{"formula": "dissociation of adsorbed CO into adsorbed C and O atoms on Ir(111) with 7.8 preadsorbed CO per nm²", "case": "1.03 nm² of surface per periodic cell", "xc": "optB88-vdW//rev-vdW-DF2", "remark": "the same calculation in rev-vdW-DF2 missed its lab check on clean surfaces' barriers; the layer rearranges into a higher form than its reference, and a lower one may exist", "activation barrier from the adsorbed reactant [eV]": 3.42, "reverse activation barrier from the separately adsorbed products [eV]": 1.89, "energy of the transition state relative to the gas-phase reactant [eV]": 1.81, "energy of the transition state less that on the clean surface, both relative to the gas [eV]": 0.72}
{"formula": "SiClN(CH3)2* dissociation to SiN(CH3)2* and Cl* on NiSi(010) with mixed Ni/Si termination (indexed with b < a < c)", "xc": "optB88-vdW//rev-vdW-DF2", "remark": "the same calculation in rev-vdW-DF2 missed its lab check", "activation barrier from the adsorbed reactant [eV]": 0.75}
{"formula": "HCOOH* dissociation to HCOO* and H* on Rh(111) with 1.9 preadsorbed methylcyclopentadienyl groups per nm²", "case": "1.57 nm² of surface per periodic cell", "xc": "RPBE//rev-vdW-DF2", "remark": "the reactant is unbound in this method, so this means little", "activation barrier from the adsorbed reactant [eV]": 0.26}
{"formula": "SiH2I2* → SiHI2* + H* on Co/Si-terminated CoSi(100) with 4.3 preadsorbed PF3 per nm²", "case": "1.17 nm² of surface per periodic cell", "xc": "r²SCAN+rVV10//rev-vdW-DF2", "remark": "the same calculation in rev-vdW-DF2 missed its lab check on clean surfaces' barriers; the slab's lower magnetic state isn't used", "activation barrier from the adsorbed reactant [eV]": 0.15, "reverse activation barrier from the separately adsorbed products [eV]": 0.37, "energy of the transition state relative to the gas-phase reactant [eV]": -0.91}
{"formula": "the reaction Ti(CH3)Cl3* → Ti(CH2)Cl3* + H* on Al-terminated γ-TiAl(110) precovered with 6.6 C2H5 per nm²", "case": "1.37 nm² cell", "xc": "r²SCAN+rVV10//rev-vdW-DF2", "remark": "the same calculation in rev-vdW-DF2 missed its lab check on clean surfaces' barriers; the surface itself rearranges; an adsorbed state may be short-lived; the layer rearranges into a higher form than its reference, and a lower one may exist; may include a further rebuilding of the surface; the slab's lower magnetic state isn't used", "activation barrier from the adsorbed reactant [eV]": 2.85}
{"formula": "Co(CH2CHCH2)(CO)3* → Co(CH2CHCH)(CO)3* + H* on Si-terminated CoSi2(111) with 16.1 Si/nm² preadsorbed", "case": "1.49 nm² of surface per periodic cell", "xc": "rev-vdW-DF2", "remark": "this method missed its lab check on clean surfaces' barriers; the barrier may be too low, as DFT didn't follow the whole path", "activation barrier from the adsorbed reactant [eV]": 0.58, "energy of the transition state relative to the gas-phase reactant [eV]": -0.38}
{"formula": "*CH3NH → *CH3 + *NH on the Al-terminated (100) facet of NiAl", "xc": "optB88-vdW//rev-vdW-DF2", "remark": "the same calculation in rev-vdW-DF2 missed its lab check", "activation barrier from the adsorbed reactant [eV]": 2.10}
{"formula": "the reaction CH3CH2I* → C2H5* + I* on Mo(110) precovered with 2.7 CH2CHCH2 per nm²", "case": "1.12 nm² cell", "xc": "r²SCAN+rVV10//rev-vdW-DF2", "remark": "the same calculation in rev-vdW-DF2 missed its lab check on clean surfaces' barriers", "activation barrier from the adsorbed reactant [eV]": 0.16, "reverse activation barrier from the separately adsorbed products [eV]": 2.41, "energy of the transition state less that on the clean surface, both relative to the gas [eV]": 0.27}
{"formula": "reaction Ti(CH3)Cp2* → Ti(CH3)(Cp)* + (Cp)* on N/Ti-terminated TiN(100)", "xc": "rev-vdW-DF2", "remark": "this method missed its lab check", "activation barrier from the adsorbed reactant [eV]": 0.17}
{"formula": "reaction Ni(CH2CHCH2)(Cp)* → Ni(CH2CHCH2)* + (Cp)* on Si-terminated NiSi2(111) precovered with 5.2 CH2CHCH2 per nm²", "case": "1.15 nm² of surface per periodic cell", "xc": "optB88-vdW//rev-vdW-DF2", "remark": "the same calculation in rev-vdW-DF2 missed its lab check on clean surfaces' barriers; the surface itself rearranges; the layer rearranges into a lower form than its reference; counts from the reactant's rearranged layer; the top may be too high, as its layer is in a higher form than the reactant's; the search may have missed a lower arrangement of the layer; a lower path may have been missed; only an estimate, as no saddle converged", "activation barrier from the adsorbed reactant [eV]": 4.22}
{"formula": "the reaction SiI2* → SiI* + I* on Si-terminated NbSi2(10-12) precovered with 15.6 Si per nm²", "case": "1.53 nm² cell", "xc": "RPBE//rev-vdW-DF2", "remark": "the surface itself rearranges; the layer rearranges into a lower form than its reference; an adsorbed state may be short-lived; the layer has a lower arrangement that the search missed; the layer is metastable", "activation barrier from the adsorbed reactant [eV]": 0.07, "reverse activation barrier from the separately adsorbed products [eV]": 0.62}
{"formula": "reaction Al(Me-amd)I2* → AlI2* + Me-amd* on Al/Cu-terminated θ-CuAl2(101)", "case": "Me-amd: N,N'-dimethylacetamidinate", "xc": "rev-vdW-DF2", "remark": "this method missed its lab check; the top lies below the separated reactants or products", "activation barrier from the adsorbed reactant [eV]": 0.30, "energy of the transition state relative to the gas-phase reactant [eV]": -1.44}
{"formula": "reaction Ru(dmpd)2* → Ru(dmpd)* + dmpd* on Ru(10-15) precovered with 5.9 O per nm²", "case": "1.69 nm² cell, dmpd: 2,4-dimethylpentadienyl", "xc": "r²SCAN+rVV10//rev-vdW-DF2", "remark": "the same calculation in rev-vdW-DF2 missed its lab check on clean surfaces' barriers; the layer rearranges into a higher form than its reference, and a lower one may exist; the search may have missed a lower arrangement of the layer; only an estimate, as no saddle converged; DFT didn't follow the whole path", "activation barrier from the adsorbed reactant [eV]": 0.68, "energy of the transition state relative to the gas-phase reactant [eV]": -2.71}
{"formula": "the reaction Zr(Cp)* → Zr* + (Cp)* on Al-terminated D023-ZrAl3(110)", "xc": "RPBE//rev-vdW-DF2", "activation barrier from the adsorbed reactant [eV]": 2.55}
{"formula": "Al(C2H5)3_ad → Al(C2H5)2_ad + C2H5_ad on Br-precovered Al3Ta(110) (Al-term., 5.7 Br_ad/nm²)", "case": "1.4 nm² of surface per periodic cell", "xc": "RPBE//rev-vdW-DF2", "remark": "an adsorbed state may be short-lived; the barrier may be far too high, as the path may not begin at the reactant's lowest pose; the layer rearranges into a higher form than its reference, and a lower one may exist; only an estimate, as no saddle converged; the reactant is unbound in this method, so this means little", "activation barrier from the adsorbed reactant [eV]": 0.16}
{"formula": "elementary step *Al(C2H5)2(acac) → *Al(C2H5)2 + *acac on the Al/Ru termination of RuAl(110)", "case": "acac: acetylacetonate", "xc": "r²SCAN+rVV10//rev-vdW-DF2", "remark": "the same calculation in rev-vdW-DF2 missed its lab check; the slab's lower magnetic state isn't used", "activation barrier from the adsorbed reactant [eV]": 0.66, "energy of the transition state relative to the gas-phase reactant [eV]": -2.15}